Computed values

Formula  Space group  Case  Theory  Remark  Result
Si-Si cleavage step of SiGe etching by aqueous HF (modeled with the SiH2(OH)-Si(GeH3)3 cluster)  -  3 further explicit waters, etchant at 1 mol/L, associative path  r2SCAN-D4/SMD//B3LYP-D4  this method missed its lab check  Gibbs free energy of association of the separated reactants into the reactant complex at 25 °C 17.6 kJ/mol; ΔG(separated reactants → TS1) for Si-F formation with 2 H transfers at 25 °C 51.3 kJ/mol; ΔG of the first intermediate (adduct) vs. separated reactants at 25 °C 44.4 kJ/mol; Gibbs energy change from the separated reactants to transition state 2 (Si–Si bond scission) at 25 °C 65.2 kJ/mol; ΔG(separated reactants → Int2) at 25 °C, with the bond cleaved and a new substituent on the central atom 49.7 kJ/mol; G_rel of the 3rd TS (2 H transfers, T = 25 °C, separated reactants as reference) 41.4 kJ/mol
wurtzite AlN containing 8.33 at.% lutetium relative to total cations  -  (0001) film at +1% biaxial strain, one quasi-random Al44Lu4N48 cell  LDA  not checked against measurements  piezoelectrically stiffened longitudinal sound velocity along the c axis 9.04 km/s
a-Ga2O3  -  O atom (neighbours Ga at 1.80 Å (which has 4 O), Ga at 1.89 Å (6 O), Ga at 2.14 Å (6 O)), defect-free, quenched sample 4, 1 eV broadening, energy scale calibrated to ZnO's measured peak  r2SCAN with half a core hole  not checked against measurements; a learned potential made the glass  O K-edge σ_abs at peak 1 of 3 1.19 Mb; maximum cross-section σ_max of O K-edge absorption peak 2 of 3 1.22 Mb; O K-edge NEXAFS cross section at the 3rd of 3 maxima 0.70 Mb
surface reaction CH3C(C)CHC(C)CH_ads → CH3C(C)CHC(C)C_ads + H_ads on single-crystal Ru(0001)  -  -  r2SCAN+rVV10//rev-vdW-DF2  not checked against measurements  reaction energy for separately adsorbed reactants and products -0.04 eV
SiO2 on Si(001) (model 2)  -  O atom (bonded to 2 Si at 1.61 to 1.62 Å with an angle of 135°; 3.0 Å from the defect's centre; 3.1 Å into the amorphous SiO2 from the interface) at an O vacancy with added 2 F (charge 0; 0.4 Å into the amorphous SiO2 from the interface) in a stack  HSE06 ΔSCF  atoms' shifts narrowly missed their lab check; one small model of the interface  EB − ⟨EB⟩ for O 1s (average taken inside the amorphous SiO2 without the defect) 0.18 eV
B4 ZnO  -  substitutional Mn impurity at the Zn site (Mn_Zn), charge +1, spin 2, about Cs symmetry, nucleus: Zn with 4 O at 1.95 to 2.00 Å, 3.32 Å from the atom with the most spin, mean of 2 alike  HSE06  the isotropic part lacks core polarization  principal component of A(⁶⁷Zn) with the smallest absolute value 1.54 MHz; ⁶⁷Zn principal hyperfine coupling constant (intermediate in magnitude) 1.72 MHz; ⁶⁷Zn principal hyperfine coupling constant (largest in magnitude) 2.25 MHz
Mg(NCO)⁻ formation through loss of neutral NCO in DEA to gaseous Mg(NCO)2  -  -  PBE0-D3(BJ)//ωB97X-D3(BJ)  not checked against measurements  Eth (thermochemical, 0 K) 3.02 eV
C-doped Σ7 (321)[-111] symmetric tilt grain boundary of bcc Mo  -  interstitial, 5.38 solute atoms per nm²  LAK + Landauer transport  the same calculation in r2SCAN missed its lab check on pure metals' clean boundaries; the solute changed the boundary's structure; may not be converged  excess specific resistance relative to the clean boundary 0.195 fΩ m²; area-normalized resistance 0.997 fΩ m²; average electron reflection coefficient 53.4 %; Landauer conductance per unit area 0.5352 ×10¹⁵ S/m²
amorphous mixed oxide of indium, gallium and zinc in the atomic proportions 3:1:2  -  O atom (bonded to 3 In; 3.48 Å from the defect) at interstitial H (charge +1; as a hydroxyl; nearest metals Zn at 2.3 Å, Zn at 2.3 Å, In at 2.6 Å, In at 2.9 Å and In at 3.0 Å)  LAK on r2SCAN geometries  such values missed their lab check; a learned potential made the glass  oxygen-17 quadrupolar coupling C_Q 3.90 MHz
amorphous SiO2 with 4.1 OH per nm²  -  reaction [C5H13O2Si]* + Ru(chd)(CO)3 → [C5H13O2Si]Ru(chd)(CO)2* + CO (Ru(chd)(CO)3 = tricarbonyl(1,3-cyclohexadiene)ruthenium) at a full inhibitor layer of trimethoxy(propyl)silane (bound by Si(nPr)(OMe)3 + H* → SiC5H13O2* + CH4O; 2.8 per nm²), 1.45 nm² cell, gas at 10 Pa  transition-state theory on rev-vdW-DF2//r2SCAN+rVV10  not checked against measurements; one patch of a glass that a learned potential made; the slab has a lower form; with estimated vibrations  Arrhenius activation energy for desorption of the gaseous product at 250 °C 0.07 eV; common logarithm of k_des in s⁻¹ for the volatile product at 250 °C 11.4
ZrPd2  I4/mmm  r2SCAN structure  r2SCAN + Boltzmann transport with a constant mean free path  not checked against measurements; the lattice has imaginary phonons at 295 K in one or more functionals  [ρ(B) − ρ(0)]/ρ(0) (orbital, B ⊥ J, mean of three axes, Bλ = 100 T nm) 1.1 %; [ρ(B) − ρ(0)]/ρ(0) (orbital, B ⊥ J, mean of three axes, Bλ = 1000 T nm) 34 %; longitudinal orbital MR (three-axis average, field × mean free path = 100 T nm) 0.41 %; longitudinal orbital MR (three-axis average, field × mean free path = 1000 T nm) 17 %
GaAs  F-43m, No. 216  B solute atom at an Ga lattice site, coherent TB on (111),, a rotation twin, charge 0  r2SCAN (VASP)  not checked against measurements  segregation energy at the site closest to the fault plane (negative = bound) 0.047 eV; ΔE_seg (most favorable site near the fault, negative = segregation favored) -0.009 eV
epitaxial Cu strained to the in-plane lattice of Ag(111)  -  2 monolayers  r2SCAN+rVV10  -  Φ 4.45 eV; d_min(first layer–Ag_sub) 2.67 Å; mean Bader charge per first-layer atom 0.08 e; abs(μ_spin) per atom (Hirshfeld, top layer) 0.00 μB; d-band center of the topmost atomic layer (EF = 0) -2.14 eV
atomic H adsorbed on Rh(111) precovered with 6.0 O per nm²  -  1.01 nm² cell  optB88-vdW//rev-vdW-DF2  the same calculation in rev-vdW-DF2 missed its lab check on clean surfaces  E_form (ref. H2(g)) -0.24 eV; change in adsorbate binding energy from the clean surface (positive = weakened, negative = strengthened) 0.22 eV
centrosymmetric orthorhombic HfO2 (Pbcn)  -  clamped to the polar phase's (001) plane at -2% biaxial strain, in its own lowest orientation  LDA  not checked against measurements  short lattice constant of the pseudocubic cell 4.878 Å; middle pseudocubic lattice parameter 5.079 Å; longest pseudocubic lattice constant 5.675 Å
Y5Ge3C  P63/mcm, No. 193  r2SCAN structure  HSE06  -  Sharvin conductance per unit area through the (0001) plane 0.364 ×10¹⁵ S/m²; Sharvin conductance per unit area through the (10-10) plane 0.132 ×10¹⁵ S/m²; Sharvin conductance per unit area through the (11-20) plane 0.132 ×10¹⁵ S/m²; Sharvin conductance per unit area through the (10-11) plane 0.293 ×10¹⁵ S/m²
Hf  P63/mmc, No. 194  Co diffusing interstitially  r2SCAN  -  local magnetic moment on Co in the most stable configuration 0.0 μB; defect-induced volume change upon relaxation, lowest-energy state 14.8 Å³; shortest Co-Hf distance in the lowest-energy state 2.36 Å
ordered In0.75Al0.25As  P-43m, No. 215  Si in an interstitial position (Si_i), an ordered alloy  r2SCAN+rVV10  -  Si–As nearest-neighbour bond length for charge 0 2.39 Å
isolated neutral Li–Fe atom pair  -  lowest electronic state found  scalar-relativistic r2SCAN  -  energy of the highest occupied orbital at an internuclear distance of 0.3 Å -5.35 eV; energy of the highest occupied orbital at an internuclear distance of 0.35 Å -5.13 eV; energy of the highest occupied orbital at an internuclear distance of 0.4 Å -4.61 eV; energy of the highest occupied orbital at an internuclear distance of 0.45 Å -4.18 eV; energy of the highest occupied orbital at an internuclear distance of 0.5 Å -3.86 eV; energy of the highest occupied orbital at an internuclear distance of 0.6 Å -3.53 eV
isolated neutral Cu–Nb atom pair  -  lowest electronic state found, spin-unrestricted  scalar-relativistic r2SCAN  -  S² expectation value at an internuclear distance of 0.3 Å 2.00; S² expectation value at an internuclear distance of 0.35 Å 2.01; S² expectation value at an internuclear distance of 0.4 Å 2.01; S² expectation value at an internuclear distance of 0.45 Å 2.01; S² expectation value at an internuclear distance of 0.5 Å 2.02; S² expectation value at an internuclear distance of 0.6 Å 6.03
amorphous Ga-Zn mixed oxide with a molar Ga-to-Zn ratio of 1:5  -  O atom (bonded to 4 Zn; 2.79 Å from the defect) at an O vacancy holding two H (charge 0; as two H on metals; the missing O was bonded to 2 Ga and 1 Zn; nearest metals Ga at 1.7 Å, Zn at 1.9 Å, Ga at 2.9 Å, Zn at 3.4 Å and Zn at 3.6 Å)  r2SCAN  not checked against measurements; a learned potential made the glass; includes a lasting rearrangement of the glass; with the core hole its sign may differ  initial-state O 1s core-level binding energy shift relative to the O average in the defect-free film 0.16 eV; initial-state chemical shift of the O 1s XPS binding energy from the same atom's defect-free value 0.06 eV
clean InN(10-10) surface  -  reaction SiH4(g) → SiH3* + H* (dissociative adsorption; SiH3 goes to the N atom and H to the In atom) at two bonded surface atoms (bare In and bare N), 1.61 nm² cell  transition-state theory on r2SCAN+rVV10  this method missed its lab check on barriers  log10 of the reaction rate per free site in s⁻¹ from the gas at 1 Torr and 400 °C 4.5; log10 of the reaction rate per free site in s⁻¹ from the gas at 1 Torr and 550 °C 4.3; log10 of the reaction rate per free site in s⁻¹ from the gas at 1 Torr and 700 °C 4.2; log10(k/s⁻¹) from the adsorbed state at 400 °C 10.8; log10(k/s⁻¹) from the adsorbed state at 550 °C 11.0; log10(k/s⁻¹) from the adsorbed state at 700 °C 11.2
isolated neutral Si–Os atom pair  -  lowest electronic state found, positive if the Os end is positive  scalar-relativistic r2SCAN  -  dipole moment at a separation of 0.25 Å -0.77 D; dipole moment at a separation of 0.3 Å -2.60 D; dipole moment at a separation of 0.35 Å -2.54 D; dipole moment at a separation of 0.4 Å -1.02 D; dipole moment at a separation of 0.45 Å -0.08 D; dipole moment at a separation of 0.5 Å 0.03 D
thin melt-quenched SiC liner on bcc W(110)  -  layer of 44 atoms per nm², mean of 2 samples, 114 Å² surface cell  r2SCAN  not checked against measurements; a learned potential made the layer  k∥-conserving fraction of electron reflection 0.34; interband reflection fraction for electrons 0.40
low-density non-crystalline InGaZnO4 (mass density 5.24 g/cm³)  -  17 O atoms (those within 4 Å of the defect) at an O vacancy holding two H (charge 0; as two H on metals; the missing O was bonded to 2 In and 2 Zn; nearest metals In at 1.9 Å, In at 2.2 Å, Zn at 2.3 Å, Zn at 2.3 Å and Ga at 3.4 Å)  r2SCAN  not checked against measurements; a learned potential made the glass  average O 1s XPS binding-energy shift (initial-state approximation, referenced to the same atoms without the defect) 0.04 eV
bond cleavage in adsorbed CH3CH yielding CH3C* + H* on the Mo/Si termination of tetragonal MoSi2(110)  -  -  optB88-vdW//rev-vdW-DF2  the same calculation in rev-vdW-DF2 missed its lab check  activation energy (Ea) relative to the adsorbed reactant state 0.15 eV
Y–O bond cleavage in the yttrium silicate cluster model Y(OH)2(H2O)–OSi(OH)3 by HF with H3O⁺ in aqueous solution  -  3 further explicit waters, etchant at 1 mol/L, its parts already together, a path on which the metal first binds the new group  r2SCAN-D4/SMD//B3LYP-D4  this method missed its lab check; in ωB97M-V/SMD it lies below a neighboring minimum, so is no barrier from that side; includes the metal's uptake of water; the metal may hold too few waters; forms with a further bridge, which can be much lower, were left out  Gibbs energy ΔG at 25 °C of transition state 2 (2 hydrogen transfers) referenced to infinitely separated reactants -148.8 kJ/mol; Gibbs energy ΔG of the Y–O bond-breaking transition state TS3 at 25 °C referenced to infinitely separated reactants -125.4 kJ/mol
Cl on the Co site at the Σ11 (113)[1-10] symmetric tilt grain boundary in fluorite CoSi2  -  one solute atom per 0.94 nm²  r2SCAN  not checked against measurements; the solute relaxes over 1 Å off that site  min E_seg vs. substitutional solute in bulk CoSi2 (E_seg < 0: segregation favored) -0.91 eV
Cu2O(100) with bridging OH at an areal density of 5.6/nm², standing in for copper's native oxide  -  reaction OH* + AcOH → OAc* + H2O (AcOH = acetic acid), 1.43 nm² cell, gas at 10 Pa  transition-state theory on optB88-vdW//r2SCAN+rVV10  r2SCAN+rVV10 missed its lab check on sticking probabilities  log₁₀ of the net reaction rate per surface site (s⁻¹) at 150 °C, side reactions ignored 3.7; log₁₀ of the net reaction rate per surface site (s⁻¹) at 250 °C, side reactions ignored 3.0; log₁₀ of the net reaction rate per surface site (s⁻¹) at 350 °C, side reactions ignored 2.4; log₁₀ of the net reaction rate per surface site (s⁻¹) at 450 °C, side reactions ignored 2.0
HfSiO4 (amorphous)  -  reaction Si-O + H2O → Si-OH + H-O of one molecule with one Si-O bond, at one 1.59 Å bond picked for a low transition state, with the attacked Si bonded to 4 O, and the leaving O to 1 Si and 1 Hf at an angle of 117° to the bond  transition-state theory on r2SCAN+rVV10  not checked against measurements; a learned potential made the glass; other bonds change too; the search is unsure in glasses with a metal; includes the molecule's move from another atom, where it may react more easily; the attacked bond doesn't fully break; no tunnelling or back reaction  log10 rate coefficient (s⁻¹, molecule already at the bond, 400 °C) 2.7; log10 rate coefficient (s⁻¹, molecule already at the bond, 900 °C) 7.1
H/Si(001)-(2×1) surface  -  reaction SiH3CH3(g) + H* → SiH2CH3* + H2(g) (exchange with a surface group; the two bonds swap partners) at a surface Si atom, 2.36 nm² cell  transition-state theory on HSE06-D3(BJ)//r2SCAN+rVV10  not checked against measurements  log10 of the reaction rate per free site (s⁻¹) from the gas phase at 1 Torr and 400 °C -13.1; log10 of the reaction rate per free site (s⁻¹) from the gas phase at 1 Torr and 600 °C -9.5; log10 of the reaction rate per free site (s⁻¹) from the gas phase at 1 Torr and 800 °C -7.2; log10 of the reaction rate per free site (s⁻¹) from the gas phase at 1 Torr and 1000 °C -5.5; log10(k/s⁻¹) from the adsorbed state at 400 °C -5.0; log10(k/s⁻¹) from the adsorbed state at 600 °C -1.0
gaseous dichlorobis(cyclopentadienyl)zirconium (ZrCp2Cl2)  -  Zr atom (bonded to 2 Cl and 10 C), isolated molecule  HSE06 ΔSCF on r2SCAN+rVV10 geometries  its lab check passed, but lacked some of these elements; its calibration, in a metal, may not carry over; less sure for a transition metal in a compound  Zr 3d5/2 core-electron binding energy (CEBE) relative to vacuum after calibration to a single measured line 186.98 eV